compound & space group & system & functional & remark & result \\
\hline
TiSn$_2$Se$_6$ & C2/m & -3% biaxial strain in (001), no Poisson relaxation & r²SCAN+rVV10 & without LO-TO splitting & highest optical phonon frequency at Γ 283 cm⁻¹ \\
InGa3Se4Te2 & Cm & - & PBEsol & - & harmonic mean of the directional hole effective masses 0.666 m_0 \\